First-principles data

GGA-PBEsol run on amorphous SiO2 with 4.1 OH per nm², band of the Si-O stretch of OH bonded to Si (mixed with the motion of the slab's own bonds; 3 modes per cell) at the reacting site before the step O-H* + SiMe3Cl → O-SiMe3* + HCl, 1.5 nm² cell (remark: such values missed their lab check in r2SCAN+rVV10; one small patch, and a learned potential made the glass) finished: intensity-weighted mean harmonic frequency = 941 1/cm
HSE06 on r²SCAN geometries run on amorphous InGaZnO4 generated with a cooling rate of 270 K/ps, In atom (bonded to 6 O at 2.09 to 2.35 Å), quenched, defect-free, sample ID 1 (remark: such values missed their lab check, which had only other elements; a learned potential made the glass) finished: quadrupole coupling constant C_Q of ¹¹⁵In = 133 MHz
DD-r²SCAN run on 4H-SiC (P63mc), N on C's site next to O on C's site, in its lowest form at each charge (remark: not checked against measurements) finished: lowest eigenvalue of the elastic dipole tensor in charge state +1, with the Fermi level at the VBM (positive for lattice expansion) = -15.4 eV, intermediate principal value of the force dipole tensor (elastic dipole, positive for dilation of the crystal) in the +1 charge state, EF at the valence band top = -3.9 eV, largest eigenvalue of the defect force-dipole tensor at charge +1, with the Fermi level at the valence band edge (positive when the defect expands the lattice) = 22.4 eV
PBEsol on HSE06 geometries run on InP (indium phosphide), Va_In, charge -1, spin 1, about C2v symmetry, nucleus: P with 4 In at 2.56 to 2.57 Å, 4.08 Å from the atom with the most spin, mean of 2 alike (remark: a lower, rearranged state exists; the ground state is unsure) finished: spin density integrated over the atom's Voronoi cell = 0.047 electrons